DFT results

Crystal & Symmetry & Method & Result \\
\hline
C24H20AlCl4P & No. 82 & r2SCAN+rVV10 & valence-band hole effective mass within the ab plane 16 m_0; hole effective mass along c 4.2 m_0 \\
tristrontium tungstate (Sr3WO6) & No. 148 & r²SCAN & valence-band hole effective mass within the ab plane 5.3 m_0; hole effective mass along c 7.5 m_0 \\
wolframite-type scandium niobate & No. 13 & r²SCAN & hole eff. mass (9° from ab-plane normal) 2.4 m_0; hole eff. mass (b direction) 3.1 m_0; m_h* (9° from a) 5.5 m_0 \\
K3Pu2ZrTe6 & No. 12 & r2SCAN+rVV10 & hole eff. mass (b direction) 14 m_0; hole eff. mass (8° from ab-plane normal) 28 m_0 \\
C9H8O4 & P-1 & r2SCAN+rVV10 & hole effective mass at 6° from [1−1−1] 7.0 m_0; hole effective mass at 19° from [110] 26 m_0; hole effective mass at 23° from [1−11] 42 m_0 \\
CH6MnN10 & No. 14 & r2SCAN+rVV10 & a-axis hole effective mass 2.6 m_0; effective mass of holes along c* 34 m_0; hole eff. mass (b direction) 44 m_0 \\
C19H11BrN2O3 & No. 2 & r2SCAN+rVV10 & m_h* (2° from a) 5.6 m_0 \\
C2P4O4S4F4 & No. 13 & r2SCAN+rVV10 & m_h at 3° to the (100) plane normal 1.5 m_0; hole eff. mass (b direction) 1.8 m_0; hole effective mass m_h* at 3° from [001] 3.0 m_0 \\